## Si (silicon) [C2/m], (001) slab, d_slab = 12.5 Å, hydrogen termination
r²SCAN results
surface formation energy with respect to the bulk and H2 molecules: 0.114 J/m2

## SiSn (100) [Pmna], d_slab = 4.2 Å, hydrogen termination
r²SCAN results
surface formation energy with respect to the bulk and H2 molecules: 0.230 J/m2

## Sn2SiGe3 [I-4m2], (100) surface, 4.2 Å film, hydrogen-capped
r²SCAN results
surface formation energy with respect to the bulk and H2 molecules: 0.326 J/m2

## GeSiSn2 (010) [Pm], d_slab = 6.4 Å, hydrogen termination
PET-OMAD-S (machine-learned potential) results
surface formation energy with respect to the bulk and H2 molecules: 0.311 J/m2

## Ge3Si2Sn (100) [C2/m], d_slab = 17.2 Å, hydrogen termination
HSE results
remark: doubtful: it includes the strain energy of another functional's geometry
surface formation energy with respect to the bulk and H2 molecules: 0.459 J/m2

## CGe3Si2 (100) [I-4m2], d_slab = 7.4 Å, hydrogen termination
r²SCAN results
surface formation energy with respect to the bulk and H2 molecules: -0.237 J/m2

## Ge2Si3Sn (010) [Cm], d_slab = 6.0 Å, hydrogen termination
PET-OMat-S (machine-learned potential) results
surface formation energy with respect to the bulk and H2 molecules: 0.144 J/m2

## Ge2Si [C2], (001) surface, 12.1 Å film, hydrogen-capped
r²SCAN results
surface formation energy with respect to the bulk and H2 molecules: 0.272 J/m2

## GeSi5 (001) [P2/c], d_slab = 12.3 Å, hydrogen termination
optB88-vdW results
remark: doubtful: it includes the strain energy of another functional's geometry
surface formation energy with respect to the bulk and H2 molecules: 0.350 J/m2

## GeSn (10-11) [P6_3/mmc], d_slab = 10.9 Å, hydrogen termination
MACE-MPA-0 (machine-learned potential) results
surface formation energy with respect to the bulk and H2 molecules: 0.343 J/m2

## Ge5Si (100) [P2_1], d_slab = 11.8 Å, hydrogen termination
r²SCAN results
surface formation energy with respect to the bulk and H2 molecules: 0.256 J/m2

## SnGe2 [I-4m2], (100) surface, 8.4 Å film, hydrogen-capped
LDA results
remark: doubtful: it includes the strain energy of another functional's geometry
surface formation energy with respect to the bulk and H2 molecules: 0.349 J/m2

## gray tin (tin), (311) slab, d_slab = 5.9 Å, hydrogen termination
GGA-PBEsol results
surface formation energy with respect to the bulk and H2 molecules: 0.560 J/m2

## Ge3Sn (001) [Cmcm], d_slab = 8.3 Å, hydrogen termination
optB88-vdW results
surface formation energy with respect to the bulk and H2 molecules: 0.384 J/m2

## Ge4SiSn (010) [Cm], d_slab = 4.1 Å, hydrogen termination
GGA-PBEsol results
surface formation energy with respect to the bulk and H2 molecules: 0.298 J/m2

## Ge5Sn (110) [Cmc2_1], d_slab = 12.3 Å, hydrogen termination
HSE results
remark: doubtful: it includes the strain energy of another functional's geometry
surface formation energy with respect to the bulk and H2 molecules: 0.347 J/m2

## 4H-germanium (10-11), d_slab = 4.2 Å, hydrogen termination
GGA-PBEsol results
surface formation energy with respect to the bulk and H2 molecules: 0.391 J/m2

## CGe4Sn (100) [I-4m2], d_slab = 5.7 Å, hydrogen termination
r²SCAN results
surface formation energy with respect to the bulk and H2 molecules: -0.148 J/m2